Calculated properties

Q: What does DFT-HSE06 give for HfWN₂ (P-6, no. 174) (+0.8% isotropic strain within the (10-10) plane)?
A: The DOS near E_F (about ±0.4 eV) is 0.112 states/eV per atom.

Task: estimate the DFT-PBEsol result for TaMo3Ru10Co2 (I4/mmm) (at 7.5 GPa).
Answer: DOS near E_F (about ±0.4 eV) 0.952 states/eV per atom

Q: What does DFT (LDA) give for K₂ZrPoO₆ (P4/mmm, no. 123) (33% unlike-species pairs, P4/mmm ordering)?
A: The DOS near E_F (about ±0.4 eV) is 0.480 states/eV per atom.

Task: estimate the GFN1-xTB (tight binding) result for PbSi7C3Ge5 (R3m) (at 4 GPa).
Answer: DOS near E_F (about ±0.4 eV) 0.103 states/eV per atom